Computed values

Calculations on Si–C bond cleavage in the SiC or SiCO cluster model Si(OH)F2-CH2SiH3 by OH⁻ in aqueous solution (with 3 extra explicit water molecules and 1 M etchant, via an associative route) with r²SCAN-D4/SMD//B3LYP-D4 (remark: this method missed its lab check) yield a ΔG‡ at 25 °C (maximum rise in G from the reactants or any prior minimum) of 117.4 kJ mol⁻¹ and a log10 of the reaction rate per bond in 1/s from the Eyring equation at 25 °C with 1 M etchant of -7.8.
Calculations on low-k OSG Si-C scission by OH⁻(aq) with N(CH3)4⁺(aq) (cluster model SiF3-CH3) (associative mechanism, 3 additional explicit waters, preformed etchant complex at 1 mol/L) with ωB97M-V/C-PCM//B3LYP-D4 (remark: this method missed its lab check) yield a ΔG‡ at 25 °C (maximum rise in G from the reactants or any prior minimum) of 148.2 kJ mol⁻¹ and a lg(k/s⁻¹) per bond from Eyring theory at 25 °C and c(preassociated etchant) = 1 mol/L of -13.2.